formula, space group, system, theory, result
Sn2GeSiO8, Cmmm, -, GGA-PBE, largest Sn–ligand distance in the first coordination shell 2.108 angstrom
Na6Sn2S7, C2/c, under biaxial strain of -1.5% in the (100) plane, GGA-PBE, largest Sn–ligand distance in the first coordination shell 2.469 angstrom; (100) out-of-plane strain 2.352 %
SnPbGe2, Pmm2, -, GGA-PBE, largest Sn–ligand distance in the first coordination shell 2.916 angstrom
Ca2PbSn5, Pmmm, -, GGA-PBEsol, largest Sn–ligand distance in the first coordination shell 3.371 angstrom
SnGeSi2O8, P1, under biaxial strain of -0.5% in the (001) plane, GGA-PBE, largest Sn–ligand distance in the first coordination shell 1.977 angstrom; (001) out-of-plane strain 0.139 %
Sn3Si2, Cm, under biaxial strain of -2% in the (001) plane, r²SCAN, largest Sn–ligand distance in the first coordination shell 2.830 angstrom; (001) out-of-plane strain 1.377 %
MgCo2Sn2S2, C2/m, under biaxial strain of -1.5% in the (001) plane, GGA-PBE, largest Sn–ligand distance in the first coordination shell 3.055 angstrom; (001) out-of-plane strain 1.240 %
mohite (dicopper tin trisulfide), -, under biaxial strain of -2% in the (001) plane, GGA-PBE, largest Sn–ligand distance in the first coordination shell 2.545 angstrom; (001) out-of-plane strain 1.522 %
K2SnCl6 (potassium hexachlorostannate), P21/c, under biaxial strain of +2.4% in the (010) plane, r²SCAN, largest Sn–ligand distance in the first coordination shell 2.455 angstrom
Si4Ge3Sn, Pm, under biaxial strain of +1% in the (001) plane, GGA-PBEsol, largest Sn–ligand distance in the first coordination shell 2.637 angstrom; (001) out-of-plane strain -0.488 %
SnGeSSe, Pmc21, uniaxial [001] strain of +1.5%, rev-vdW-DF2, largest Sn–ligand distance in the first coordination shell 2.856 angstrom; avg. transverse strain εT -0.259 %
CdSnGe2O7, C2, under biaxial strain of -0.8% in the (001) plane, r²SCAN, largest Sn–ligand distance in the first coordination shell 2.090 angstrom; (001) out-of-plane strain 0.855 %